Task: estimate the RPA+rSE@PBEsol//r2SCAN+rVV10 result for AlMe2Cl adsorbed on bare monoclinic HfO2(-111) (not dissociated, surface concentration 0.76E14 cm-2) (remark: not checked against measurements; counts from the monomer, though the vapour can be largely dimers).
Answer: adsorption energy (negative if bound) -2.83 eV

Q: What does HISS give for Tc on Ga's site in wurtzite GaN (space group P63mc) (net spin 2 μB at charge +2 and 1 μB at charge +1)?
A: The mass-weighted displacement ΔQ between the charge states (+2/+1) is 1.37 amu^½ Å and the largest displacement of an atom between the charge states (+2/+1) is 0.08 Å.

Task: estimate the r2SCAN+rVV10//rev-vdW-DF2 result for a layer of adsorbed CH<sub>3</sub>C on Si/Ti-terminated C54-phase TiSi<sub>2</sub>(131) (lattice parameters a < b < c) (lateral cell area: 1.11 nm²) (remark: not checked against measurements; a forced packing, past saturation).
Answer: mean formation energy per adsorbate (10.9 per nm², against CH4(g) and H2(g)) 2.45 eV

Task: estimate the DFT (r2SCAN) result for H trapped at a vacancy of Ta in TaC (space group #225) (H adjacent to 1 C, relative to the defect-free crystal and gas-phase H<sub>2</sub>, pure Ta as reservoir for the removed Ta) (remark: not checked against measurements).
Answer: solution energy (without zero-point energy) 3.69 eV and solution energy (with zero-point energy) 3.81 eV

Task: estimate the HSE06 ΔSCF on r2SCAN+rVV10 geometries result for a Cl atom (in Cl5Si2; bonded to Si; one of 5 alike) of reacted Si2Cl6 (split into Cl5Si2 (on O) and Cl (on Si)) on dehydrated a-SiO<sub>2</sub> (strained, exposed Si sites, 1.4 free OH nm⁻²) (surface concentration Γ = 0.69 nm⁻²) (remark: its lab check passed, but had no case like this; one small patch, and a learned potential made the glass; the surface is metastable, as it has a lower form; other products may be lower).
Answer: core-level Cl 2p3/2 binding energy (from the vacuum level of the adsorbate-free surface, calibrated to one measured line) 205.89 eV

Q: What does transition-state theory on HSE06-D3(BJ)//r2SCAN+rVV10 give for the reaction Mo(CO)6 → Mo(CO)5* + CO at a full inhibitor layer of (dimethylamino)dimethyl(octyl)silane (bound by SiMe2(nOct)(NMe2) + H* → SiC10H23* + C2H7N; 2.7 per nm²), less one molecule per cell, on amorphous Al2O3 with 7.2 OH per nm² (1.11 nm² cell, gas at 10 Pa) (remark: not checked against measurements; an unconfirmed saddle; one patch of a glass that a learned potential made; the separated products may be too high; the slab has a lower form; with estimated vibrations)?
A: The log10 of the net rate per site in s⁻¹, ignoring competing reactions (150 °C) is -16.1, the log10 of the net rate per site in s⁻¹, ignoring competing reactions (250 °C) is -13.1 and the log10 of the net rate per site in s⁻¹, ignoring competing reactions (350 °C) is -11.0.

Task: estimate the DFT (r2SCAN) result for Cu on Zn's site at the intrinsic stacking fault on (111) in ZnSe (space group F-43m) (charge -1) (remark: not checked against measurements).
Answer: segregation energy (on the site nearest the fault plane, negative if bound, from the side of the polar fault on which the guest's energy is lower) 0.030 eV and segregation energy (on the lowest site near the fault, negative if bound, from the side of the polar fault on which the guest's energy is lower) 0.009 eV

Q: What does LAK on r2SCAN geometries give for an In atom (bonded to 5 O and 1 H; to 6 O without the defect; 2.11 Å from the defect) at an O vacancy holding one H (charge +1; as H on metal; the missing O was bonded to 2 In and 1 Ga; nearest metals In at 2.0 Å, In at 2.1 Å, Ga at 2.8 Å, In at 3.1 Å and Ga at 3.2 Å) in In-Ga-O in the amorphous phase (In:Ga at. ratio 2:1) (remark: such values missed their lab check, which had only other elements; a learned potential made the glass; includes a lasting rearrangement of the glass)?
A: The quadrupole coupling C_Q of ¹¹⁵In is 204 MHz.

Task: estimate the LAK on r2SCAN geometries result for an O atom (bonded to 2 In, 1 Ga and 1 Zn at 1.93 to 2.27 Å) (the lower in coupling of 2 such) in amorphous InGaZnO4 (defect-free, quenched sample 6) (remark: such values missed their lab check; a learned potential made the glass).
Answer: quadrupole coupling C_Q of ¹⁷O -2.13 MHz

Task: estimate the DFT (PBEsol) result for SrSnO<sub>3</sub> (perovskite) (coherent (001) layer, biaxial misfit strain u<sub>m</sub> = +2%, Pnma phase, pseudo-cubic axes ordered a ≤ b) (remark: not checked against measurements).
Answer: lattice constant a 4.125 Å, lattice constant b 4.125 Å, lattice constant c 3.984 Å, volume per formula unit 67.79 Å³ and mean bond angle at the anions that join octahedra 155.9 degrees

Task: estimate the B2GP-PLYP-D3(BJ)//ωB97X-D3(BJ) result for the GeClBr<sub>2</sub>⁺ + Cl + 2e⁻ channel in electron ionization of gaseous GeCl<sub>2</sub>Br<sub>2</sub> (remark: not checked against measurements).
Answer: thermochemical threshold energy at 0 K 11.85 eV

Task: estimate the ωB97M-V//ωB97X-D3(BJ) result for the gas-phase dissociation Co(C2H4)⁻ → Co⁻ + C2H4 (remark: not checked against measurements; a ground state's spin is unsure; spin-contaminated).
Answer: dissociation energy at 0 K 0.18 eV

Q: What does RPBE//rev-vdW-DF2 give for the reaction H2* → 2 H* on Ru(0001) precovered with 1.3 dmbd per nm² (1.59 nm² cell, dmbd: 2,3-dimethylbutadiene) (remark: the clean surface's cell may differ in width; the top lies below the separated reactants or products)?
A: The energy of the transition state less that on the clean surface, both relative to the gas is 0.02 eV.

Task: estimate the r2SCAN+SOC result for PdSn<sub>3</sub> (space group #64) (structure optimized with r2SCAN, axes chosen so that a > c > b).
Answer: ballistic conductance per area (across the (001) plane) 0.350 ×10¹⁵ S/m², ballistic conductance per area (across the (100) plane) 0.374 ×10¹⁵ S/m², ballistic conductance per area (across the (010) plane) 0.381 ×10¹⁵ S/m², ballistic conductance per area (across the (110) plane) 0.400 ×10¹⁵ S/m², ballistic conductance per area (across the (101) plane) 0.371 ×10¹⁵ S/m² and ballistic conductance per area (across the (011) plane) 0.368 ×10¹⁵ S/m²

Q: What does DD-RSH-CAM give for substitutional sulfur on the oxygen site (S<sub>O</sub>) in HfZrO<sub>4</sub> (space group #2) (ordered alloy, Wyckoff position 2i with 1 Hf, 2 Zr and 1 O neighbors at an average distance of 2.20 Å) (remark: this charge state isn't settled)?
A: The distance from the S atom to its nearest neighbour, Hf (charge 0) is 2.38 Å, the displacement of the S atom from the lattice site (charge 0) is 0.78 Å, the distance from the S atom to its nearest neighbour, Hf (charge -2) is 2.38 Å and the displacement of the S atom from the lattice site (charge -2) is 1.16 Å.

Task: estimate the rev-vdW-DF2//r2SCAN+rVV10 result for the reaction H(surface) + HBr(g) → Br(surface) + H2(g) on Si<sub>0.5</sub>Ge<sub>0.5</sub>(100)-2×1 with one H per dimer atom, post-replacement of 4.9 H/nm² with Br (A = 1.23 nm² per surface cell) (remark: r2SCAN+rVV10 missed its lab check on metals; one random arrangement of the alloy).
Answer: mean reaction energy (from zero up to this coverage) -0.87 eV and mean reaction energy (from 3.3 per nm² up to this coverage) -0.77 eV